crystal; space group; case; functional; remark; result; expt.
Cu5Sn; R32; -; hybrid DFT (HSE06); -; enthalpy of formation -0.01 eV per atom; -
InAl₂AsBi₂; P3m1, #156; at the lattice parameters of InAl₂AsSb₂; hybrid DFT (HSE06); -; calculated Eg 0.00 eV; -
InGaS₂Te; Cc, #9; -; DFT (r2SCAN); -; V/N 29.1 Å^3/atom; -
cinnabar-type HgSe; P3221; +3% biaxial strain in the (11-20) plane; HSE06+D3(BJ); -; calculated Eg 1.35 eV; unstrained HgSe (F-43m): band gap = 0.0 eV (zero-gap material)
Tl₂GeClBr₃; Immm, #71; -; rev-vdW-DF2; -; enthalpy of formation -0.98 eV per atom; -
LiOsF₆; P312, #149; -; DFT (r2SCAN); -; lowest optical phonon frequency at Γ (imaginary shown as negative) 127.2 1/cm; -
AgPbBi; C2/m, #12; -; MACE-MPA-0 (machine-learned potential); "doubtful: the cells may differ in a second way, such as a distortion that only some of them made, so their differences needn't come from the stated change; without LO-TO splitting"; highest-frequency Γ mode without LO–TO splitting 93 1/cm; -
Ti₂AlN MAX phase; -; biaxial ε∥ = +1%, (0001) plane; hybrid DFT (HSE06); -; "density of states within about 0.2 eV of the Fermi energy 0.355 states/eV per atom; strain energy per atom 2.761 meV atom⁻¹; average in-plane stress (tensile positive) 3.450 GPa"; -
Ba₂CaSiO₅; P-42m, #111; -; TM; doubtful; hole eff. mass (directional harmonic avg.) 1.020 m_0; -
CaRhNiSi2; I-4m2; -; HISS; -; V/N 15.6 Å^3/atom; -
Zn2HfO4; Imma; -; hybrid DFT (HSE06); without LO-TO splitting; highest-frequency Γ mode without LO–TO splitting 685 1/cm; -
ordered Ba₀.₅Sr₀.₅SnTe₂; P2/m, #10; -; mBEEF; -; V/N 37.1 Å^3/atom; -
Lu2Zr2Se7; Fd-3m; -; DFT (r2SCAN); -; conduction-band effective mass 0.31 m_0; -
Hf₂VCN₂; Imm2, #44; -; WC; "not the ground state; doubtful: it includes the strain energy of another functional's geometry"; enthalpy of formation -1.33 eV per atom; -
CaScAs; P4/nmm, #129; -; hybrid DFT (HSE06); -; bulk modulus K 59 GPa; -
Na₂TlTaSe₄; I-42m, #121; -; TM; -; hole eff. mass (directional harmonic avg.) 0.680 m_0; -
Cu10InSn; C2/m; -; DFT (r2SCAN); doubtful: the k-mesh, or the interpolation on it, may be too coarse; "a 7.740 Å; unit-cell parameter b 7.698 Å; lattice parameter c 5.612 Å; lattice parameter β (conventional cell) 110.0 deg"; -
MgBeSi₂P₄; I-4, #82; -; PET-OMAD-S (machine-learned potential); -; V/N 18.6 Å^3/atom; -
NbSiC₂; R3m, #160; -; r²SCAN+SOC; -; "density of states within about 0.2 eV of the Fermi energy 0.444 states/eV per atom; average vF 3.360 10⁵ m/s"; -
wurtzite MgTe; -; under 3 GPa; DFT (r2SCAN); -; (V − V0)/V0 -6.647 %; -
KNaZnTe2; I-4m2; -; DFT (PBEsol); -; enthalpy of formation -0.67 eV per atom; -
TlNbO₄; P2/c, #13; -; SevenNet-l3i5 (machine-learned potential); without LO-TO splitting; highest-frequency Γ mode without LO–TO splitting 747 1/cm; -
Mn₃HgSe₂Te₂; P3m1, #156; -; PET-OMat-S (machine-learned potential); not the ground state; enthalpy of formation -0.21 eV per atom; -
CdInAlSe4; I-4; -; PET-OMat-S (machine-learned potential); -; enthalpy of formation -0.70 eV per atom; -